Computed values

crystal	space group	system	theory	remark	result
tetragonal Au1 C1 La2 Rh1	P4/mmm, No. 123	-	PET-MAD-S 1.6 (machine-learned potential)	-	enthalpy of formation -0.7 eV/atom
tetragonal Br1 Cl4 I1 Rb2 Se1	I4mm, No. 107	-	r2SCANh	-	theoretical lowest direct bandgap 2.882 eV
tetragonal Al2 Co2 Ti1	I4/mmm, No. 139	P = 6 GPa	DFT-PBEsol	-	unit cell dimension a 2.719 Å; c lattice constant 16.94 Å; density 5.824 g/cm^3; mean nearest-neighbor separation 2.475 Å; minimum first-shell distance around Co 2.377 Å; maximum first-shell bond length around cobalt 2.917 Å
orthorhombic Al1 N2 Sc1	Pmc21, No. 26	-	RS-DDH	-	theoretical Eg 2.9 eV
Cs2KRhCl6	Fm-3m	-	PET-MAD-S 1.6 (machine-learned potential)	without LO-TO splitting	highest phonon wavenumber at q = 0 (without LO–TO splitting) 316 cm^-1
TaNb3C2Se4	Cm	-	HSE06+D3(BJ)	-	enthalpy of formation -0.9 eV/atom
cubic TiAl3	-	-	r2SCAN+SOC	-	average volume per atom 15 Å³/atom
β-cristobalite SiO2	I-42d, No. 122	-	PBEsol+D3	doubtful: it relaxed to a cell whose proportions differ from the given one's by over 8%	energy relative to the P41212 phase 9.62 meV/atom